When a-Ta0.9Al0.1O2.4 in contact with GaAs is calculated with dielectric-dependent PBE0 (remark: a learned potential made the glass; this method failed its lab check), the calculated band-gap energy of the gate insulator is 5.747 eV.
When a-Zr0.9Dy0.1O1.95 in contact with 4H-SiC is calculated with dielectric-dependent PBE0 (remark: a learned potential made the glass; 4f levels left out), the calculated band-gap energy of the gate insulator is 5.498 eV.
When a-La0.9Hf0.1O1.55 in contact with SiGe is calculated with dielectric-dependent PBE0 (remark: a learned potential made the glass; this method failed its lab check), the calculated band-gap energy of the gate insulator is 5.158 eV.
When a-Ga0.6Y0.4O1.5 in contact with GaN is calculated with dielectric-dependent PBE0 (remark: a learned potential made the glass), the calculated band-gap energy of the gate insulator is 5.310 eV.
We ran dielectric-dependent PBE0 on a-Y0.6Ga0.4O1.5 in contact with MoTe2 monolayer (remark: a learned potential made the glass; this method failed its lab check) and found that its calculated band-gap energy of the gate insulator is 5.482 eV.
We ran dielectric-dependent PBE0 on a-Ta0.6Ge0.4O2.3 in contact with Ge (remark: a learned potential made the glass; this method failed its lab check) and found that its calculated band-gap energy of the gate insulator is 6.258 eV.
When a-Ga0.8Zr0.2O1.6 in contact with 4H-SiC is calculated with dielectric-dependent PBE0 (remark: a learned potential made the glass), the calculated band-gap energy of the gate insulator is 5.126 eV.
When amorphous Y0.6Al0.4O0.91N0.39 on Si is calculated with dielectric-dependent PBE0 (remark: a learned potential made the glass; this method failed its lab check), the calculated band-gap energy of the gate insulator is 4.288 eV.
When a-Si0.8Be0.2O1.8 in contact with GaN is calculated with dielectric-dependent PBE0 (remark: a learned potential made the glass), the calculated band-gap energy of the gate insulator is 9.293 eV.
We ran dielectric-dependent PBE0 on a-ZrO2 in contact with In2AsP (remark: a learned potential made the glass; this method failed its lab check) and found that its calculated band-gap energy of the gate insulator is 5.448 eV.
When a-Ti0.6Hf0.4O2 in contact with 4H-SiC is calculated with dielectric-dependent PBE0 (remark: a learned potential made the glass), the calculated band-gap energy of the gate insulator is 4.914 eV.
When a-Ca0.7Be0.3O in contact with GaN is calculated with dielectric-dependent PBE0 (remark: a learned potential made the glass), the calculated band-gap energy of the gate insulator is 5.423 eV.